HSE06 hybrid DFT gives the point defect C<sub>La</sub> in hexagonal lanthanum oxide (P-3m1, trigonal) (charge +3, spin 1, about C1 symmetry, nucleus: La with 7 O at 2.29 to 2.71 Å, 6.38 Å from the atom with the most spin) (remark: a lower, rearranged state exists; not fully relaxed; the isotropic part lacks core polarization) an isotropic ¹³⁹La hyperfine coupling a of 5.64 MHz and an axial ¹³⁹La hyperfine coupling b (A∥ = a + 2b) of 17.4 MHz.